{"formula": "AlH(CH₃)₂ adsorbed on Al-terminated γ-TiAl(110) precovered with 7.3 I per nm²", "case": "surface cell area 1.37 nm²", "xc": "rev-vdW-DF2", "remark": "the surface itself rearranges; the layer rearranges into a lower form than its reference; an adsorbed state may be short-lived; the layer has a lower arrangement that the search missed; the search may have missed a lower arrangement of the layer; may include a further rebuilding of the surface", "net Bader charge on the adsorbate [e]": -0.06, "work function change on adsorption [eV]": -0.12, "highest harmonic wavenumber of the adsorbate [cm-1]": 3029}
{"formula": "the aqueous conversion of [Ta(C6H4O2)2(OH)2]⁻ (distorted octahedral, singlet, ligand bound by 4 phenolic O) to [Ta(C6H4O2)2(OH)2(H2O)]⁻ (pentagonal bipyramidal, singlet, ligand bound by 4 phenolic O)", "case": "balanced by liquid water; ligand, in any protonation state: catecholate", "xc": "LC-ωPBE-D3(BJ)/SMD//B3LYP-D4 with no outer waters", "remark": "not checked against measurements", "standard Gibbs energy change at 25 °C [kJ/mol]": 32.1}
{"formula": "4H-SiC", "case": "pair made of a Mg-for-Si substitution and a vanadium-for-Si substitution, 4H polytype, charge -2, spin 1/2, on the quasi-cubic site of Si and the quasi-cubic site of Si, about C1 symmetry, nucleus: Si with 4 C at 1.86 to 1.89 Å, 3.07 Å from the atom with the most spin, mean of 2 alike", "xc": "HSE06", "net spin on the atom (in its Voronoi cell) [electrons]": 0.009, "net s spin on the atom (in its PAW sphere) [electrons]": 0.004, "net p spin on the atom (in its PAW sphere) [electrons]": 0.004}
{"formula": "rutile SnO₂", "case": "O vacancy, total spin moment of 1 μB in the +1 charge state and 0 μB in the 0 charge state", "xc": "DD-r2SCAN", "remark": "such values missed their lab check", "vertical emission energy if radiative (electron capture at charge +1) [eV]": 0.08, "vertical photoionization energy (electron release from charge 0) [eV]": 1.87, "vertical emission energy if radiative (hole capture at charge 0) [eV]": 2.12, "vertical photoionization energy (hole release from charge +1) [eV]": 3.91}
{"formula": "hydroxylated SrO-terminated (001) surface of tetragonal SrTiO₃ with 3.3 Sr–Sr bridging OH/nm² and 3.3 lattice OH/nm²", "case": "etch step *Ti + *OH + HF(g) + HF(g) → *Ti-F + HF(g) + H2O(g) (HF turning OH into H2O, with a second HF as the proton's relay, with its F going to Ti), 1.21 nm² surface cell", "xc": "r2SCAN+rVV10", "remark": "the surface is metastable, as it has a lower form", "zero-point correction to the reaction energy (from the separated reactants to the separated products) [eV]": 0.00}
{"formula": "P substituted at the Ti position in non-crystalline Ti₄₂Si₈N₅₀", "case": "mean of the per-site values", "xc": "PBEsol on r2SCAN geometries", "remark": "not checked against measurements; a learned potential made the glass; sites were chosen for an easy hop of the host's atom", "barrier to hop into a neighbouring Ti vacancy [eV]": 1.32}
{"formula": "the reaction Al(C2H5)2(dmap)* → Al(C2H5)2* + dmap* on Al/Cu-terminated θ-CuAl2(101)", "case": "dmap: 1-dimethylamino-2-propoxide", "xc": "rev-vdW-DF2", "Al-O distance in the transition state (breaking bond) [Å]": 2.72, "magnitude of the transition state's imaginary frequency (rigid slab) [cm-1]": 79, "net Bader charge on the adsorbate in the transition state [e]": -0.64, "zero-point correction to the forward barrier [eV]": -0.01}
{"formula": "gas-phase abstraction from Ta(CH₃)₃Cl₂ by atomic bromine to form Ta(CH₂)(CH₃)₂Cl₂ and HBr", "xc": "CCSD(T)//ωB97X-D3(BJ)", "remark": "the same calculation in ωB97M-V missed its lab check on transition metals' reaction enthalpies", "reaction enthalpy at 298 K [kJ/mol]": 42.2}